Computed values

When a F atom occupying a C lattice site in 4H-carborundum (P6_3mc) (4H polytype, hexagonal (h) C site, neutral, 1 unpaired electron, F relaxed off the site, 1e20 defects/cm³, 300 K, relaxation-time approximation) is calculated with PBEsol (partly with r²SCAN force constants) + T-matrix and Boltzmann transport (remark: the same calculation in r2SCAN missed its lab check; leaves out scattering by the defect's spin or reorientation; may not be converged in the phonon mesh; from a small supercell, whose images affect the defect strongly; rough, as an atom is too loosely held to be harmonic), the 50% accumulation frequency of the lattice thermal conductivity is 2.3 THz and the phonon MFP at 50% thermal conductivity accumulation is 1000 nm.
When the Ni interstitial in diamond-cubic germanium (Fd-3m) (1e20 neutral defects per cm³ at 300 K, in the relaxation time approximation) is calculated with r²SCAN + T-matrix and Boltzmann transport (remark: this method missed its lab check; rough, as an atom is too loosely held to be harmonic), the 50% accumulation frequency of the lattice thermal conductivity is 1.1 THz and the phonon MFP at 50% thermal conductivity accumulation is 740 nm.
When substitutional Fe in diamond cubic elemental silicon (defect charge -1, spin moment 1 μB, 1×10²⁰ defects per cm³, 300 K, BTE-RTA, phonon-electron scattering not included) is calculated with PBEsol (partly with r²SCAN force constants) + T-matrix and Boltzmann transport (remark: the same calculation in r2SCAN missed its lab check on dopants that give free carriers; leaves out scattering by the defect's spin or reorientation; rough, as its electronic state depends on the k-points), the 50% accumulation frequency of the lattice thermal conductivity is 3.7 THz and the phonon MFP at 50% thermal conductivity accumulation is 76 nm.
When Ga on Al's site in zinc-blende AlAs (F-43m) (neutral, 1e20 defects/cm³, 300 K, relaxation-time approximation) is calculated with r²SCAN + T-matrix and Boltzmann transport (remark: this method missed its lab check), the 50% accumulation frequency of the lattice thermal conductivity is 2.0 THz and the phonon MFP at 50% thermal conductivity accumulation is 240 nm.
We ran r²SCAN + T-matrix and Boltzmann transport on a Mg atom occupying a Ga lattice site in ZnInGaO4 (IGZO) (R3m) (ordered structure, -1 charge state, defect concentration 1×10²⁰ cm⁻³, 300 K, RTA, electron-phonon scattering neglected) (remark: this method missed its lab check on dopants that give free carriers; the defect's scattering is probably a little low; the real, disordered material conducts heat much less well) and found that its 50% accumulation frequency of the lattice thermal conductivity is 1.7 THz and its phonon MFP at 50% thermal conductivity accumulation is 190 nm.
We ran PBEsol (partly with r²SCAN force constants) + T-matrix and Boltzmann transport on a Cu atom occupying a Ga lattice site in zinc-blende gallium monoarsenide (-2 charge state, 1 × 10²⁰ defects per cm³, at 300 K within the relaxation time approximation, excluding scattering by free carriers) (remark: the same calculation in r2SCAN missed its lab check on dopants that give free carriers; the defect's scattering is probably a little low; the change in the bonds probably reaches beyond the atoms calculated) and found that its 50% accumulation frequency of the lattice thermal conductivity is 1.5 THz and its phonon MFP at 50% thermal conductivity accumulation is 220 nm.
When an O atom occupying a P lattice site in cubic gallium monophosphide (-1 charge state, 1 × 10²⁰ defects per cm³, at 300 K within the relaxation time approximation, excluding scattering by free carriers) is calculated with PBEsol (partly with r²SCAN force constants) + T-matrix and Boltzmann transport (remark: the same calculation in r2SCAN missed its lab check on dopants that give free carriers; the defect's scattering is probably a little low; from a small supercell, whose images affect the defect strongly), the 50% accumulation frequency of the lattice thermal conductivity is 1.6 THz and the phonon MFP at 50% thermal conductivity accumulation is 480 nm.
We ran r²SCAN + T-matrix and Boltzmann transport on interstitial H in cubic BAs (F-43m) (neutral, 1 unpaired electron, 1e20 defects/cm³, 300 K, relaxation-time approximation) (remark: this method missed its lab check; leaves out scattering by the defect's spin or reorientation; rough, as an atom is too loosely held to be harmonic) and found that its 50% accumulation frequency of the lattice thermal conductivity is 4.4 THz and its phonon MFP at 50% thermal conductivity accumulation is 220 nm.
We ran PBEsol (partly with r²SCAN force constants) + T-matrix and Boltzmann transport on a Se atom occupying a Ge lattice site in zinc-blende Ge0.5Si0.5 (F-43m) (relaxation time approximation at 300 K, ordered configuration, +1 charge state, spin moment 1 μB, defect density 1e20 cm⁻³, carrier scattering excluded) (remark: the same calculation in r2SCAN missed its lab check on dopants that give free carriers; leaves out scattering by the defect's spin or reorientation; from a small supercell, whose images affect the defect strongly; the real, disordered material conducts heat much less well) and found that its 50% accumulation frequency of the lattice thermal conductivity is 1.4 THz and its phonon MFP at 50% thermal conductivity accumulation is 560 nm.
When a P atom occupying an Al lattice site in wurtzite aluminium nitride (P6_3mc) (+2 charge state, 1 × 10²⁰ defects per cm³, at 300 K within the relaxation time approximation, excluding scattering by free carriers) is calculated with HSE06 (partly with r²SCAN force constants) + T-matrix and Boltzmann transport (remark: the same calculation in r2SCAN missed its lab check on dopants that give free carriers; the defect's scattering is probably a little low), the 50% accumulation frequency of the lattice thermal conductivity is 4.2 THz and the phonon MFP at 50% thermal conductivity accumulation is 450 nm.
We ran r²SCAN + T-matrix and Boltzmann transport on a Ta atom occupying an Al lattice site in zinc-blende aluminum monophosphide (neutral defect with 2 unpaired electrons, concentration 1 × 10²⁰ cm⁻³, T = 300 K, RTA) (remark: this method missed its lab check; leaves out scattering by the defect's spin or reorientation) and found that its 50% accumulation frequency of the lattice thermal conductivity is 4.2 THz and its phonon MFP at 50% thermal conductivity accumulation is 57 nm.
We ran PBEsol (partly with r²SCAN force constants) + T-matrix and Boltzmann transport on a N atom occupying an O lattice site in rock-salt magnesium monoxide (-1 charge state, 1 × 10²⁰ defects per cm³, at 300 K within the relaxation time approximation, excluding scattering by free carriers) (remark: the same calculation in r2SCAN missed its lab check on dopants that give free carriers; the defect's scattering is probably a little low) and found that its 50% accumulation frequency of the lattice thermal conductivity is 6.3 THz and its phonon MFP at 50% thermal conductivity accumulation is 38 nm.
We ran PBEsol (partly with r²SCAN force constants) + T-matrix and Boltzmann transport on substitutional Y in C (carbon) (Fd-3m) (-1 charge state, 1 × 10²⁰ defects per cm³, at 300 K within the relaxation time approximation, excluding scattering by free carriers) (remark: the same calculation in r2SCAN missed its lab check on dopants that give free carriers; from a small supercell, whose images affect the defect strongly) and found that its 50% accumulation frequency of the lattice thermal conductivity is 11 THz and its phonon MFP at 50% thermal conductivity accumulation is 120 nm.
We ran HSE06 (partly with r²SCAN force constants) + T-matrix and Boltzmann transport on a Mg atom occupying a Ga lattice site in hexagonal gallium mononitride (-1 charge state, 1 × 10²⁰ defects per cm³, at 300 K within the relaxation time approximation, excluding scattering by free carriers) (remark: the same calculation in r2SCAN missed its lab check on dopants that give free carriers; the defect's scattering is probably a little low) and found that its 50% accumulation frequency of the lattice thermal conductivity is 2.5 THz and its phonon MFP at 50% thermal conductivity accumulation is 700 nm.
We ran HSE06 (partly with r²SCAN force constants) + T-matrix and Boltzmann transport on Zr on In's site in bixbyite In2O3 (Ia-3) (C2-symmetric In site, charge +1, no free-carrier scattering, 1e20 defects/cm³, 300 K, relaxation-time approximation) (remark: the same calculation in r2SCAN missed its lab check on dopants that give free carriers; the defect's scattering is probably a little low) and found that its 50% accumulation frequency of the lattice thermal conductivity is 1.6 THz and its phonon MFP at 50% thermal conductivity accumulation is 130 nm.
We ran r²SCAN + T-matrix and Boltzmann transport on the H interstitial in ZB indium monophosphide (-1 charge state, 1 × 10²⁰ defects per cm³, at 300 K within the relaxation time approximation, excluding scattering by free carriers) (remark: this method missed its lab check on dopants that give free carriers; the defect's scattering is probably a little low; rough, as an atom is too loosely held to be harmonic) and found that its 50% accumulation frequency of the lattice thermal conductivity is 1.8 THz and its phonon MFP at 50% thermal conductivity accumulation is 140 nm.